{"formula": "O vacancy near the a-Al₂O₃/ZnO(112̄0) interface", "case": "ZnO side of interface 1, depth 5.5 Å, 4 Zn first neighbours", "xc": "TASK", "remark": "one site in one model; a metastable level in HSE06; the same calculation in HSE06 missed its lab check", "transition level above valence band of ZnO (+2/+1) [eV]": 0.90, "transition level above valence band of ZnO (+1/0) [eV]": 0.17}
{"formula": "SiO₂/strained-Si₀.₇₅Ge₀.₂₅(001) (in-plane lattice constant of Si)", "case": "O atom (bonded to 3 Si at 1.76 to 1.88 Å; 2.6 Å from the defect's centre; 1.6 Å into the Si0.75Ge0.25 from the interface) at interstitial H (charge +1; 0.4 Å into the amorphous SiO2 from the interface) in a stack", "xc": "r2SCAN ΔSCF on HSE06 geometries", "remark": "atoms' shifts narrowly missed their lab check; one small model of the interface; the alloy is an ordered stand-in; includes a wider rearrangement of the stack; a final state kept from drawing electrons into an empty level; includes this model's interface dipole", "core-level O 1s binding-energy shift (relative to the mean line inside the amorphous SiO2 without the defect) [eV]": 0.49}
{"formula": "the reaction RuF5* → RuF4* + F* on Ru(0001) precovered with 7.9 CO per nm²", "case": "1.02 nm² cell", "xc": "RPBE//rev-vdW-DF2", "activation barrier from the adsorbed reactant [eV]": 0.16, "energy of the transition state relative to the gas-phase reactant [eV]": -0.56, "energy of the transition state less that on the clean surface, both relative to the gas [eV]": 2.00}
{"formula": "C", "sg": "Fd3̄m", "case": "nearest-neighbor Be(C)–B(C) pair, ground-state configuration in each charge state", "xc": "DD-r2SCAN", "relaxation volume (charge 0) [Å³]": 6.1, "slope of the formation energy with tensile biaxial strain in the (001) plane (charge 0, minimum over orientations) [meV/%]": -363, "slope of the formation energy with tensile biaxial strain in the (001) plane (charge 0, maximum over orientations) [meV/%]": -298, "slope of the formation energy with tensile strain under uniaxial stress along [110] (charge 0, minimum over orientations) [meV/%]": -252, "slope of the formation energy with tensile strain under uniaxial stress along [110] (charge 0, maximum over orientations) [meV/%]": -107}
{"formula": "Si(100)-(2×1), with one Cl on each dimer atom", "case": "etch step (*Si)2(*SiCl)CCl + HCl(g) → (*Si)2CHCl + *SiCl2 (HCl breaking the C-Si dimer bond; C in place of the reacting Si atom), 1.18 nm² cell", "xc": "r2SCAN+rVV10", "zero-point correction to the activation barrier (from the adsorbed state) [eV]": -0.03, "zero-point correction to the transition-state energy (relative to the separated reactants) [eV]": -0.01, "zero-point correction to the adsorption energy before reaction [eV]": 0.02, "zero-point correction to the reaction energy (from the separated reactants to the product) [eV]": 0.18}
{"formula": "gaseous GeCpMe3", "case": "name: (cyclopentadienyl)trimethylgermane", "xc": "G0W0@ωB97X-D3(BJ)//ωB97X-D3(BJ)", "binding energy of occupied level 1 (counted from the highest, with levels of like energy grouped) [eV]": 8.2, "binding energy of occupied level 2 (counted from the highest, with levels of like energy grouped) [eV]": 9.3, "binding energy of occupied level 3 (counted from the highest, with levels of like energy grouped) [eV]": 10.6, "binding energy of occupied level 4 (counted from the highest, with levels of like energy grouped) [eV]": 11.8, "binding energy of occupied level 5 (counted from the highest, with levels of like energy grouped) [eV]": 12.7, "binding energy of occupied level 6 (counted from the highest, with levels of like energy grouped) [eV]": 13.5}
{"formula": "amorphous indium-gallium oxide (1:2 In:Ga)", "case": "Ga atom (bonded to 5 O at 1.83 to 2.21 Å), defect-free quenched configuration #8", "xc": "r2SCAN with semicore states", "remark": "such values missed their lab check; a learned potential made the glass", "quadrupole coupling C_Q of ⁷¹Ga [MHz]": 20.7}
{"formula": "breakup of surface-bound CH₃OH into adsorbed CH₃ and OH fragments on the (111) face of rhodium already carrying 3.0 CH₂CHCH₂ per square nanometer", "case": "periodic surface cell of 1.01 square nanometres", "xc": "r2SCAN+rVV10//rev-vdW-DF2", "remark": "not checked against measurements; the slab's lower magnetic state isn't used", "reaction energy (each species adsorbed separately) [eV]": -0.36}
{"formula": "amorphous indium-gallium oxide (1:1 In:Ga)", "case": "Ga atom (bonded to 4 O; 3.56 Å from the defect) at an O vacancy with one H 3.2 Å away (charge -1; as H on metal; the missing O was bonded to 3 In and 1 Ga; the metals nearest to the vacant site are Ga at 1.7 Å, In at 1.8 Å, In at 2.5 Å, Ga at 3.6 Å and Ga at 3.7 Å)", "xc": "HSE06 on r2SCAN geometries", "remark": "such values missed their lab check; a learned potential made the glass; metals trap two of the electrons, and in HSE06 such forms are almost never as stable as charge +1", "quadrupole coupling C_Q of ⁷¹Ga [MHz]": 10.8}
{"formula": "rhodium interstitial in amorphous GeSe", "case": "midgap Fermi level", "xc": "HSE06 on r2SCAN geometries", "remark": "not checked against measurements; a learned potential made the glass", "most stable charge state [e]": 1}
{"formula": "β-Si3N4(0001) with 6.0 NH2 and 6.0 NH per nm²", "case": "band of the rock of CH2 bonded to C and Si (mixed with the rock of CH3 bonded to C; one mode per cell) at the reacting site after the step N-H* + Si(nPr)Cl3 → N-Si(nPr)Cl2* + HCl, 1.5 nm² cell", "xc": "PBEsol", "remark": "not checked against measurements; the product may have lower forms", "infrared intensity (per cell, field normal to the surface) [km/mol]": 1.1}
{"formula": "bare Ta(110) surface", "case": "ordered monolayer of the phosphonic acid C6H7O3P (R-PO(OH)2 → RPO3H* + ½ H2, R = phenyl), coverage 4.35 molecules nm⁻², 2 per surface cell", "xc": "optB88-vdW on rev-vdW-DF2 geometries", "remark": "this kind of calculation missed its lab check; such changes were mostly too negative; noisy by about 0.05 eV; a ring has leant over, and binds through its carbons; a proton has passed between the heads, so the equation gives their average form", "change in work function on coating [eV]": -1.15}
{"formula": "gas-phase addition Mo((CH3)3CN)2Cl2 + SiH2Cl2 → Mo(SiH2ClNC(CH3)3)((CH3)3CN)Cl3", "xc": "ωB97M-V//ωB97X-D3(BJ)", "remark": "not checked against measurements", "reaction enthalpy at 298 K [kJ/mol]": -35.7, "Gibbs energy of reaction at 100 °C and 1 bar [kJ/mol]": 38.7, "Gibbs energy of reaction at 200 °C and 1 bar [kJ/mol]": 58.7, "Gibbs energy of reaction at 300 °C and 1 bar [kJ/mol]": 78.6, "Gibbs energy of reaction at 400 °C and 1 bar [kJ/mol]": 98.2}
{"formula": "the reaction Ir(hfac)(CO)2* → Ir(CO)2* + hfac* on Ir(211) precovered with 7.7 O per nm²", "case": "1.82 nm² cell, hfac: hexafluoroacetylacetonate", "xc": "r2SCAN+rVV10//rev-vdW-DF2", "remark": "the same calculation in rev-vdW-DF2 missed its lab check on clean surfaces' barriers; it binds differently on the clean surface", "energy of the transition state less that on the clean surface, both relative to the gas [eV]": 3.67}
{"formula": "loss of one H atom from adsorbed CHCOH to the Al/Ru-terminated RuAl(110) surface, leaving CCOH* and H*", "xc": "optB88-vdW//rev-vdW-DF2", "remark": "not checked against measurements", "reaction energy (each species adsorbed separately) [eV]": 0.30}
{"formula": "aqueous reaction of NH₃ with Si(NHSiH₃)₃–NH₂ (a molecular model of silicon nitride) to cleave the Si–N linkage", "case": "3 added explicit waters, c(etchant) = 1 mol/L, along the associative path", "xc": "ωB97M-V/SMD//B3LYP-D4", "remark": "this method missed its lab check", "Gibbs energy of the reactant complex relative to the separated reactants (25 °C) [kJ/mol]": 23.0, "Gibbs energy of the first transition state relative to the separated reactants (Si-O forms and H transfer, 25 °C) [kJ/mol]": 68.8, "Gibbs energy of the first intermediate relative to the separated reactants (adduct, 25 °C) [kJ/mol]": 67.9, "Gibbs energy of the second transition state relative to the separated reactants (H transfer, 25 °C) [kJ/mol]": 73.1, "Gibbs energy of the second intermediate relative to the separated reactants (adduct, 25 °C) [kJ/mol]": 9.6, "Gibbs energy of the third transition state relative to the separated reactants (Si-N forms, 25 °C) [kJ/mol]": 66.3}
{"formula": "single Cd atom on freestanding monolayer 1H-WS₂ with one W and three adjacent S atoms removed from the upper face", "case": "at the top of the penetration barrier", "xc": "r2SCAN+rVV10", "deformation energy of the sheet [eV]": 1.58}
{"formula": "cubic Y₂O₃", "case": "nearest-neighbor Al(Y)–Al(Y) pair, charge +1, spin 1/2, on the Y site with 6 O at a mean 2.28 Å and the Y site with 6 O at a mean 2.28 Å, about C1 symmetry, nucleus: Y with 6 O at 2.21 to 2.50 Å, 2.5 Å from the atom with the most spin, mean of 2 alike", "xc": "DD-PBE0 on HSE06 geometries", "remark": "a lower, rearranged state exists; the isotropic part lacks core polarization", "isotropic ⁸⁹Y hyperfine coupling a [MHz]": 4.61, "axial ⁸⁹Y hyperfine coupling b (A∥ = a + 2b) [MHz]": 0.20}
{"formula": "restructured bare (001) surface of monoclinic ZrO₂ following uptake of 8.4 HCl per nm²", "case": "removal of one surface atom as ZrCl4(g), in-plane supercell area: 1.07 nm2", "xc": "r2SCAN+rVV10", "remark": "not checked against measurements; a rebuilt layer, which a real surface needn't reach; an upper bound", "removal energy (at the easiest site found, with any ligands taken from the surface) [eV]": 2.16}
{"formula": "amorphous HfO2 with 6.7 OH per nm², then modified (added HCl: 0.8 per nm²)", "case": "recoil ejection of Cl from the surface, T = 0 K, cell area A = 1.19 nm², E_recoil = 6.928 eV, outward and ⊥ surface, Cl bound to 1 surface Hf, height −1.27 Å relative to the topmost atom, single trajectory", "xc": "r2SCAN molecular dynamics", "remark": "a learned potential made the glass", "greatest force pulling the Cl back [eV/Å]": 1.34, "rise of the Cl at the greatest force [Å]": 0.79, "angle of its flight from the normal (as the Cl comes clear) [degrees]": 10, "kinetic energy of its lateral motion (as the Cl comes clear) [eV]": 0.11, "kinetic energy of the slab (as the Cl comes clear) [eV]": 0.32, "largest displacement in the slab (as the Cl comes clear) [Å]": 1.35}
{"formula": "amorphous gallium-zinc oxide (1:1 Ga:Zn)", "case": "Ga atom (neighbours O at 1.75, 1.76 and 1.79 Å; nearest metal Ga at 2.95 Å; 2.86 Å from the defect) at an O vacancy (charge +2; the missing O was bonded to 2 Ga and 1 Zn; nearest metals Zn at 2.0 Å, Ga at 2.2 Å, Ga at 2.9 Å, Zn at 3.3 Å and Ga at 3.5 Å)", "xc": "HSE06 on r2SCAN geometries", "remark": "such values missed their lab check; a learned potential made the glass", "quadrupole coupling C_Q of ⁷¹Ga [MHz]": 63.7, "field-gradient asymmetry η": 0.34}
{"formula": "gas-phase ion-pair formation e⁻ + MgCpPh → MgCp⁺ + Ph⁻ + e⁻", "xc": "PBE0-D3(BJ)//ωB97X-D3(BJ)", "remark": "not checked against measurements", "thermochemical threshold energy at 0 K [eV]": 8.69}
{"formula": "amorphous gallium-zinc oxide (1:5 Ga:Zn)", "case": "O atom (bonded to 1 Ga and 3 Zn; 2.91 Å from the defect) at an O vacancy with one H 2.6 Å away (charge -1; as H on metal; the missing O was bonded to 1 Ga and 2 Zn; the metals nearest to the vacant site are Zn at 1.4 Å, Zn at 1.5 Å, Zn at 1.8 Å, Ga at 2.5 Å and Zn at 2.9 Å)", "xc": "LAK on r2SCAN geometries", "remark": "such values missed their lab check; a learned potential made the glass; it may ionize in a larger cell; metals trap two of the electrons, and in HSE06 such forms are almost never as stable as charge +1", "quadrupole coupling C_Q of ¹⁷O [MHz]": 2.07}
{"formula": "a-In–Ga–Zn–O with cation ratio In:Ga:Zn = 1:3:6", "case": "Zn atom (with a share of the trapped electrons; neighbours O at 2.02, 2.02 and 2.08 Å; nearest metal Ga at 2.46 Å; 1.74 Å from the defect) at an O vacancy (charge 0; the missing O was bonded to 1 Ga and 3 Zn; nearest metals Ga at 1.4 Å, Zn at 1.7 Å, Zn at 1.8 Å, Zn at 2.5 Å and Zn at 3.5 Å)", "xc": "r2SCAN", "remark": "not checked against measurements; a learned potential made the glass; with the core hole its sign may differ", "initial-state Zn 1s binding-energy shift (relative to its element's mean in the defect-free film) [eV]": 0.73, "initial-state Zn 1s binding-energy shift (relative to the same atom without the defect) [eV]": 0.70}